Calculated properties

At the r²SCAN level, Na3Ga3Te2O12 in Ia-3d (element: Na) shows a binding energy of the loosest Na atom of 5.82 eV, a voltage for the loosest Na atom of 5.82 V, a volume that the loosest Na atom takes up of 0.4 Å³, a change of the cell's net moment with one Na atom removed of 0.96 μB and a voltage at which the first Na leaves of 5.82 V.

According to r²SCAN, ordered Na0.75Li0.25PO3 in C2, No. 5 (element: Na) has a binding energy of the loosest Na atom of 5.69 eV, a voltage for the loosest Na atom of 5.69 V, a volume that the loosest Na atom takes up of -5.4 Å³, a change of the cell's net moment with one Na atom removed of 1 μB and a voltage at which the first Na leaves of 5.69 V.